Simulation summary

Compound & Space group & Theory & Remark & Energy of mixing from ScSi and ScGe in the Cmcm structure [meV/atom] \\
\hline
Sc4Si3Ge & Cm, No. 8 & rMS-RPBEl & doubtful: it includes the strain energy of another functional's geometry & 5.767 \\